DFT results

Compound; Space group; Method; Bulk modulus [GPa]
Cd28 Li3 Se32 V1; P-42m; r2SCAN+rVV10; 47
RhAu2Al2; I4/mmm; r2SCAN; 170